| Crystal | System | Method | Density of states N(E) averaged over approximately EF ± 0.2 eV [states/eV per atom] | Spin polarization near the Fermi level [%] | Maximum atom-resolved spin moment [Bohr magnetons] |
|---|---|---|---|---|---|
| Y2Mo2Ge2C | (100) film, about 9 Å thick (on the ordered crystal's own axes), with Cr for the outermost Mo | BEEF-vdW | 0.672 | 15.71 | 2.928 |